Computed values

Task: estimate the r²SCAN result for an O dangling bond (backed by one Si) with added OH near the interface of SiO2 on Si0.75Ge0.25(001) strained to Si (5.4 Å into the amorphous SiO2 from interface 1) (remark: one site in one model; this method missed its lab check).
Answer: O-H bond length (charge state 0) 0.970 Å, harmonic O-H stretch wavenumber (charge state 0) 3681 cm-1, anharmonic O-H stretch wavenumber (charge state 0) 3495 cm-1, harmonic O-D stretch wavenumber (charge state 0) 2680 cm-1 and anharmonic O-D stretch wavenumber (charge state 0) 2581 cm-1

Task: estimate the r²SCAN result for an O vacancy with added H and F near the interface of amorphous SiO2 on amorphous InGaZnO4 (6.4 Å into the amorphous InGaZnO4 from interface 1) (remark: one site in one model; this method missed its lab check).
Answer: O-H bond length (charge state +2) 1.001 Å, harmonic O-H stretch wavenumber (charge state +2) 3001 cm-1, anharmonic O-H stretch wavenumber (charge state +2) 2562 cm-1, harmonic O-D stretch wavenumber (charge state +2) 2184 cm-1 and anharmonic O-D stretch wavenumber (charge state +2) 1961 cm-1

Task: estimate the r²SCAN result for an As dangling bond (backed by two Ga and one As) with added OH near the interface of Al2O3 on As-terminated GaAs(001) (1.2 Å into the GaAs from interface 2, the lower As-terminated (001) face of GaAs against Al2O3) (remark: one site in one model; the passivant doesn't stay bonded at the defect; the defect moves or rebonds away from this site; its depth differs with its charge; this method missed its lab check).
Answer: O-H bond length (charge state -2) 1.015 Å, harmonic O-H stretch wavenumber (charge state -2) 2723 cm-1 and harmonic O-D stretch wavenumber (charge state -2) 1983 cm-1

Q: What does r²SCAN give for C_O with added H near the a-HfO2/a-InGa3Zn2O8 interface (1.9 Å into the amorphous InGa3Zn2O8 from interface 1) (remark: one site in one model; the passivant doesn't stay bonded at the defect; this method missed its lab check)?
A: The O-H bond length (charge state +7) is 0.970 Å, the harmonic O-H stretch wavenumber (charge state +7) is 3706 cm-1, the anharmonic O-H stretch wavenumber (charge state +7) is 3536 cm-1, the harmonic O-D stretch wavenumber (charge state +7) is 2698 cm-1 and the anharmonic O-D stretch wavenumber (charge state +7) is 2607 cm-1.

Q: What does r²SCAN give for the H-decorated V_O near the interface between amorphous Al2O3 and the (-201) face of β-Ga2O3 (1.4 Å into the amorphous Al2O3 from interface 1) (remark: one site in one model; the passivant doesn't stay bonded at the defect; its depth differs with its charge; this method missed its lab check)?
A: The O-H bond length (charge state +3) is 0.973 Å, the harmonic O-H stretch wavenumber (charge state +3) is 3628 cm-1, the anharmonic O-H stretch wavenumber (charge state +3) is 3447 cm-1, the harmonic O-D stretch wavenumber (charge state +3) is 2641 cm-1 and the anharmonic O-D stretch wavenumber (charge state +3) is 2544 cm-1.